Computed values

a shorted capacitor of polar (Pca21) Hf0.5Zr0.5O2 (001) between Ti-ended TiN(111) electrodes, 8 cation planes thick, ordered alloy, rock-salt TiN strained to fit the film, abrupt single-domain model, polarization counted from cubic fluorite, with 1 O removed for each outermost cation at its top interface, polarized away from the top interface by LDA on r2SCAN+rVV10 geometries (remark: not checked against measurements; an energy is sensitive to spin; the film became distorted at an interface; the reference film became distorted at an interface; includes any change in the interface's reconstruction) -> reduction energy of the stoichiometric interface (relative to O2 at 0 K, uncorrected) 5.88 eV per O removed
(001)-oriented polar orthorhombic Hf0.5Zr0.5O2 (space group Pca2_1) between short-circuited (110)-oriented molybdenum electrodes, 8 cation planes thick, ordered alloy, bcc Mo strained to fit the film, abrupt single-domain model, polarization counted from cubic fluorite, with 1/2 O removed for each outermost cation at its top interface, polarized away from the top interface by PBEsol on r2SCAN+rVV10 geometries (remark: not checked against measurements; includes any change in the interface's reconstruction) -> reduction energy of the stoichiometric interface (relative to O2 at 0 K, uncorrected) 4.21 eV per O removed